Task: estimate the DFT (r2SCAN) result for Ta$_2$RhAl$_3$ [P6$_3$/mmc].
Answer: bulk modulus B$_0$ 191 GPa

Q: What does r²SCAN+U ΔSCF, scaled to measurement give for SrSiF6 [R-3]?
A: The estimated E$_{abs}$ (Ce³⁺, lowest 4f→5d) is 4.65 eV.

Q: What does RPBE give for the (31$\bar{1}$) Pd$_5$S$_2$ surface [C2/c]?
A: The surface energy γ is 0.3 J/m².

Q: What does hybrid DFT (HSE06) give for Te6O11Cl2 [Cmcm]?
A: The theoretical energy band gap is 4.1 eV.

Q: What does DFT (r2SCAN) give for Hf$_2$Mn$_3$Si [P6$_3$/mmc]?
A: The atomic volume is 15 Å³/atom.

Task: estimate the DFT (r2SCAN) result for SrO [Pm-3m].
Answer: net spin moment 0.0 μ_B/atom

Q: What does r²SCAN+rVV10 give for ScPtGe [Pnma]?
A: The bulk modulus B$_0$ is 152 GPa.

Task: estimate the DFT (r2SCAN) result for the (11$\bar{2}$3) Ta$_2$Ni$_3$Ge surface [P6$_3$/mmc].
Answer: surface energy γ 2.6 J/m²

As measured, SiC (P63mc) has a band gap of 2.86 eV (8H, indirect, exciton gap). As measured, SiC (3C, F-43m) has a smallest direct gap of 6.0 eV (298 K).
Q: What does QSGW with the vertex give for 8H-SiC [P63mc]?
A: The vertex-corrected QSGW band gap is 3.30 eV and the smallest direct gap in vertex-corrected quasiparticle self-consistent GW is 4.49 eV.

Q: What does DFT (r2SCAN) give for Zr$_3$BeP$_2$ [Pnma]?
A: The formation energy per atom is -1.2 eV atom⁻¹.

Task: estimate the hybrid DFT (HSE06) result for Zn$_2$Ta$_2$VO$_8$ [C2/c].
Answer: formation energy per atom -2.5 eV atom⁻¹

Q: What does r²SCAN+D4 give for 1T-TiSe$_2$?
A: The net spin moment is 0.0 μ_B/atom.

Q: What does r²SCAN+rVV10, averaged at 300 K give for MgZrO$_3$ [R3c]?
A: The ⟨m$_h$*⟩ is 5.26 m₀.

Task: estimate the the study of adsorption in HSE06 (starting from r²SCAN+rVV10's structures) result for the (114) AgIn$_3$Sb$_2$Te$_2$ surface [P$\bar{4}$m2] (slab: large).
Answer: energy of hydrogen adsorption with the Heyd–Scuseria–Ernzerhof (HSE06) functional 0.71 eV

Task: estimate the r²SCAN+rVV10 result for Hf3V3N [Fd-3m].
Answer: atomic volume 15 Å³/atom

Q: What does r²SCAN+rVV10 give for the (21$\bar{3}$1) Gd$_3$YO$_6$ surface [R$\bar{3}$]?
A: The surface energy γ is 1.4 J/m².